Calculated properties

bcc Mo Σ13 (510)[001] symmetric tilt grain boundary containing Si, one Mo atom replaced by solute per 0.76 nm² of GB, 3.0 Å from the boundary plane
functional: DFT (r2SCAN)
remark: this method missed its lab check
segregation energy relative to a substitutional site in bulk Mo (negative = favorable segregation): -0.08 eV